First-principles data

When tris(dimethylamino)silane adsorbed on pristine Cu(111) (0.88 nm² of surface per supercell) is calculated with transition-state theory on optB88-vdW//r2SCAN+rVV10 (remark: not checked against measurements), the Arrhenius activation energy of molecular desorption (250 °C) is 0.83 eV, the log10 of the rate constant of molecular desorption in s⁻¹ (150 °C) is 9.1, the log10 of the rate constant of molecular desorption in s⁻¹ (250 °C) is 11.0, the log10 of the rate constant of molecular desorption in s⁻¹ (350 °C) is 12.3 and the log10 of the rate constant of molecular desorption in s⁻¹ (450 °C) is 13.2.

When the gas-phase dissociative electron attachment e⁻ + Ir(MeCp)(C2H4) → Ir(C2H4)⁻ + MeCp is calculated with ωB97M-V//ωB97X-D3(BJ) (remark: not checked against measurements; a ground state's spin is unsure; spin-contaminated), the thermochemical threshold energy at 0 K is 3.41 eV.

When the isolated neutral H–O diatomic system (state: lowest found, energy reference: free atoms) is calculated with scalar-relativistic MP2 (remark: not checked against measurements), the interaction energy (0.25 Å apart) is 147.2 eV, the interaction energy (0.3 Å apart) is 96.30 eV, the interaction energy (0.35 Å apart) is 63.39 eV, the interaction energy (0.4 Å apart) is 41.52 eV, the interaction energy (0.45 Å apart) is 26.72 eV and the interaction energy (0.5 Å apart) is 16.57 eV.

We ran optB88-vdW on rev-vdW-DF2 geometries on an ordered monolayer of the aminosilane C10H17NSi (O-H* + R-SiMe2(NMe2) → O-SiMe2R* + HNMe2, R = phenyl) on β-Si3N4(0001) with 6.0 OH and 6.0 NH per nm² (2 molecules per nm², 1 per cell) (remark: not checked against measurements) and found that its reaction energy per molecule (from the uncoated surface and the gas, negative if favourable) is -1.41 eV.